Calculated properties

Task: estimate the HSE06+D3(BJ) result for Sn2O3 in C2/m.
Answer: computed lowest direct bandgap 2.659 eV and hole eff. mass (directional harmonic avg.) 0.976 m_0

Task: estimate the PBEsol result for Ti2Ni3 in Cmcm.
Answer: computed energy gap 0.00 eV